Simulation summary

rev-vdW-DF2 run on N₂H₄ adsorbed on the Ir(111)(2×2)-O surface with O in fcc hollows at 1/4 ML, adsorbed without dissociation, 0.98/nm² (remark: not checked against measurements) finished: adsorption energy, negative when adsorption is favourable = -1.82 eV
RPBE-D3//r2SCAN+rVV10 run on SiMe4 adsorbed on chlorinated monoclinic HfO2(-111), with 2.3 terminal Cl and 6.9 bridging Cl per nm², adsorbed without dissociation, 0.76/nm² (remark: not checked against measurements) finished: adsorption energy, negative when adsorption is favourable = -0.38 eV
r2SCAN+rVV10//rev-vdW-DF2 run on AlBr₂Cl adsorbed on Al₃Sc(111) exposing both Al and Sc atoms (remark: the same calculation in rev-vdW-DF2 missed its lab check) finished: surface binding energy of the adsorbate, E_b (negative if bound) = -2.04 eV, formation energy taking Al(s), HBr(g), HCl(g) and H₂(g) as the reference states = -5.16 eV
RPA+rSE@PBEsol//r2SCAN+rVV10 run on HCl on fluorinated β-Ga₂O₃(010) (2.9 terminal F and 8.7 bridging F per nm²), adsorbed without dissociation, 0.73/nm² (remark: not checked against measurements; partly dissociated, with a bond stretched by over 18%; the surface is metastable, as it has a lower form) finished: adsorption energy, negative when adsorption is favourable = -0.79 eV
ωB97M-V//r2SCAN+rVV10 run on SiHMe3 adsorbed on bare InP(110), coverage 0.68 per nm², intact (remark: the same calculation in r2SCAN+rVV10 missed its lab check) finished: adsorption energy, negative when adsorption is favourable = -0.74 eV
rev-vdW-DF2 run on atomic F adsorbed on TiN(111), with a full layer of NH in the places of the next N, surface coverage 1.08 /nm² (remark: not checked against measurements; an idealized termination; a bond of the surface opens) finished: adsorption energy, negative when adsorption is favourable = -4.38 eV, adsorption energy relative to ½ F₂ = -3.20 eV
r2SCAN+rVV10 run on SiHMe3 adsorbed on Si(100)-(2×1), with one H on each dimer atom, adsorbed without dissociation, 0.85/nm² (remark: not checked against measurements) finished: adsorption energy, negative when adsorption is favourable = -0.30 eV
RPBE//rev-vdW-DF2 run on RuO₄ adsorbed on the Ru(101̄5) surface (remark: the same calculation in rev-vdW-DF2 missed its lab check) finished: surface binding energy of the adsorbate, E_b (negative if bound) = -4.66 eV, reaction energy of formation from solid ruthenium, gaseous H₂O and gaseous H₂ = 1.32 eV
ωB97M-V//r2SCAN+rVV10 run on Al(NMe2)3 adsorbed on bare α-Al2O3(0001), adsorbed without dissociation, 0.73/nm² (remark: not checked against measurements; partly dissociated, with a bond stretched by over 18%; counts from the monomer, though the vapour can be largely dimers) finished: adsorption energy, negative when adsorption is favourable = -6.66 eV
rev-vdW-DF2 run on MoCl5 adsorbed on Mo(321) (remark: this method missed its lab check; some starts fell apart, so it may be short-lived) finished: surface binding energy of the adsorbate, E_b (negative if bound) = -7.03 eV, reaction energy of formation from solid molybdenum, gaseous HCl and gaseous H₂ = -7.69 eV
r2SCAN+rVV10//rev-vdW-DF2 run on surface-bound TiI₃ on silicon-terminated C54-TiSi₂(111) (remark: the same calculation in rev-vdW-DF2 missed its lab check) finished: surface binding energy of the adsorbate, E_b (negative if bound) = -2.78 eV, reaction energy of formation from solid titanium, gaseous HI and gaseous H₂ = -5.61 eV
RPBE-D3//r2SCAN+rVV10 run on SiH₃Cl/H/Si₀.₅Ge₀.₅(100)-(2×1) with 1 ML H, i.e. one H per surface dimer atom, adsorbed without dissociation, 0.82/nm² (remark: not checked against measurements; one random arrangement of the alloy) finished: adsorption energy, negative when adsorption is favourable = -0.26 eV